## cubic AlOs (Pm-3m), Si diffusion by exchange with a vacancy, on the Al sublattice, in a pair with one Al vacancy
r²SCAN results
remark: this method missed its lab check; an upper bound
activation energy of diffusion at a fixed vacancy concentration: 3.90 eV

## hexagonal tantalum nitride (TaN) (P-6m2), Li diffusion by exchange with a vacancy, on the Ta sublattice, in a pair with one Ta vacancy
RPBE on r2SCAN geometries results
remark: the same calculation in r2SCAN missed its lab check; a structure wasn't relaxed in its final electronic state
activation energy of diffusion at a fixed vacancy concentration: 1.95 eV

## cubic hafnium carbide (HfC) (Fm-3m), Nb diffusion by exchange with a vacancy, on the Hf sublattice, in a pair with one Hf vacancy
PBEsol on r2SCAN geometries results
remark: the same calculation in r2SCAN missed its lab check
activation energy of diffusion at a fixed vacancy concentration: 6.03 eV

## cubic ruthenium aluminide (RuAl) (Pm-3m), Ta diffusion by exchange with a vacancy, starting from Ta_Ru + V_Ru, lowest-energy pair with Ta moved to the Al site
r²SCAN results
remark: this method missed its lab check; an upper bound
activation energy of diffusion at a fixed vacancy concentration: 1.93 eV

## cubic zirconium carbide (ZrC) (Fm-3m), Ti diffusion by exchange with a vacancy, on the Zr sublattice, in a pair with one Zr vacancy
PBEsol on r2SCAN geometries results
remark: the same calculation in r2SCAN missed its lab check; a lower path may be missing
activation energy of diffusion at a fixed vacancy concentration: 4.64 eV

## cubic purple plague (AuAl2) (Fm-3m), Sc diffusion by exchange with a vacancy, on the Al sublattice, in a pair with one Al vacancy
PBEsol on r2SCAN geometries results
remark: the same calculation in r2SCAN missed its lab check
activation energy of diffusion at a fixed vacancy concentration: 0.84 eV

## hexagonal vanadium nitride (VN) (P-6m2), Rh diffusion by exchange with a vacancy, substituting for V, as a complex with a vacant V site
PBEsol on r2SCAN geometries results
remark: the same calculation in r2SCAN missed its lab check
activation energy of diffusion at a fixed vacancy concentration: 2.38 eV

## NiAl (Pm-3m), La migration by the vacancy mechanism, on Ni's site, paired with a vacancy of Ni
PBEsol on r2SCAN geometries results
remark: the same calculation in r2SCAN missed its lab check; may not be converged with the cell's size
activation energy of diffusion at a fixed vacancy concentration: 1.32 eV